DFT results

MgScAuCu (space group F-43m) / r²SCAN / density of states within about 0.2 eV of the Fermi level: 0.527 states/eV per atom / mean Fermi velocity: 6.398 10⁵ m/s / Drude plasma energy (mean over directions): 5.886 eV / resistivity times mean free path, ρλ (mean over directions): 9.848 10⁻¹⁶ Ω m²